The etch step (*NH)(*O)2SiF + H2O(g) → (*O)2SiF(OH)···*NH2 (H2O adding across the Si-N back bond; NH in place of one of the site's O neighbours) on α-cristobalite SiO2(101) with 4.9 single silanols per nm² (1.63 nm² cell) was studied in HSE06-D3(BJ)//r2SCAN+rVV10 (remark: r2SCAN+rVV10 missed its lab check on barriers), where its reaction barrier with respect to the adsorbed reactant equals 1.58 eV, its energy of the transition state relative to the isolated reactants equals 0.93 eV and its E_b,rev equals 1.05 eV. The reaction N-H* + Ta(NtBu)(NEt2)3 → N-Ta(NHtBu)(NEt2)3* (addition across a double bond) on β-Si3N4(0001) with 6.0 NH2 and 6.0 NH per nm² (1.50 nm² cell) was studied in RPBE//r2SCAN+rVV10 (remark: not checked against measurements), where its ΔE‡ relative to the adsorbed reactants equals 2.56 eV, its ΔE‡ relative to separated reactants equals 3.17 eV, its E_a (reverse) equals -0.08 eV and its maximum cumulative rise in energy from any state to a later one on the reaction profile, net of any dips equals 3.25 eV. The reaction O-H* + VCl4 → O-VCl3* + HCl (first ligand exchange) on hydroxylated α-Al2O3 substrate, (0001) face, bridging OH site density 15.3 nm⁻² (1.37 nm² cell) was studied in r2SCAN+rVV10 (remark: this method missed its lab check on barriers; other bonds change too), where its activation energy with respect to the adsorbed reactant equals 1.24 eV, its apparent activation energy (TS relative to the separated reactants) equals -0.54 eV and its barrier for the back reaction of the adsorbed products equals 0.80 eV. The reaction Si-H* + BCl3 → Si-Cl* + BHCl2 (ligand's swap with surface hydrogen) on Si(100)-(2×1), with one H on each dimer atom (1.18 nm² cell) was studied in HSE06-D3(BJ)//r2SCAN+rVV10 with a ωB97M-V cluster correction (remark: not checked against measurements), where its ΔE‡ relative to the adsorbed reactants equals 0.68 eV, its ΔE‡ relative to separated reactants equals 0.33 eV, its transition-state energy relative to the adsorbed products equals 0.78 eV and its overall barrier E_b (biggest climb from any state to a downstream state, up to and including desorption) equals 0.68 eV. The reaction I* + H* → HI(g) (recombinative desorption) at the two atoms of one dimer (Ge-I and Sn-H) on Ge(001)-(2×1) with no spectator adsorbates around the reaction site (2.56 nm² cell) was studied in r2SCAN+rVV10 (remark: this method missed its lab check on barriers), where its activation energy equals 1.41 eV, its barrier for the back reaction of the adsorbed products equals 0.03 eV and its max(E_j − E_i) over all states i and later states j of the reaction path, including the desorbed state equals 1.90 eV. The etch step *Ti + *OH + HF(g) → *Ti-F + H2O(g) (HF turning OH into H2O; once the site has reacted with 1 HF) on bare rutile-phase TiO2(110) slab (1.15 nm² cell) was studied in r2SCAN+rVV10 (remark: not checked against measurements; no saddle was found; sensitive to the slab's thickness), where its activation energy from the initial state equals 0.00 eV. Within r2SCAN+rVV10, the etch step Cl2(g) → Cl (on a further Ge) + Cl (on the site's neighbour Ge), with the surface's Ge-Ge and Ge-Ge parted, and Ge-H formed (the first reaction of Cl2 near the Ge-Ge back bond of (*Ge)3GeH) on Ge(111), with one H on each top Ge atom (1.25 nm² cell) (remark: this method missed its lab check on barriers; a lower path may exist; another bond may react more easily) is found to have a reaction barrier measured from the adsorbed initial state of 0.47 eV, an E(TS) − E(separated reactants) of 0.17 eV, an E_a (reverse) of 1.20 eV and a largest energy rise from any state to a later one on the reaction profile (overall barrier) of 0.47 eV. The etch step *NH + HF(g) → F (on 1 W) + *NH-H (HF splitting its H-F bond; once the site has reacted with 1 HF) on bare tetragonal W2N(001), of the β-Mo2N type (1.46 nm² cell) was studied in rev-vdW-DF2//r2SCAN+rVV10 (remark: not checked against measurements; a higher saddle may lie on the way; its electronic state is in doubt; the saddle covers only a later part of the step; the surface is metastable, as it has a lower form), where its reaction barrier with respect to the adsorbed reactant equals 0.32 eV and its energy of the transition state relative to the isolated reactants equals -0.35 eV. The reaction Ga(C2H5)3(g) → Ga(C2H5)2* + C2H5* (dissociative adsorption; Ga(C2H5)2 goes to the As atom and C2H5 to the Ga atom) at two top atoms that face each other across a trough (bare Ga and bare As) on bare GaAs(110) surface (1.35 nm² cell) was studied in HSE06-D3(BJ)//r2SCAN+rVV10 (remark: r2SCAN+rVV10 missed its lab check on barriers), where its activation energy with respect to the adsorbed reactant equals 0.02 eV, its apparent activation energy (TS relative to the separated reactants) equals -1.50 eV, its energy barrier of the reverse step equals 0.20 eV and its maximum uphill energy along the reaction pathway, from any state to any later one equals 0.02 eV. The reaction O-H* + AlCl3 → O-AlCl2* + HCl (first ligand exchange) on hydroxylated bixbyite In2O3(111) with 3.4 bridging OH/nm² (1.78 nm² cell) was studied in HSE06-D3(BJ)//r2SCAN+rVV10 (remark: r2SCAN+rVV10 missed its lab check on barriers; the saddle may be that of another motion), where its E_a,fwd, largest local-minimum-to-saddle rise equals 1.10 eV, its apparent activation energy (TS relative to the separated reactants) equals -2.28 eV, its reverse activation energy from an intermediate equals 0.35 eV and its max(E_j − E_i) over all states i and later states j of the reaction path, including the desorbed state equals 1.45 eV.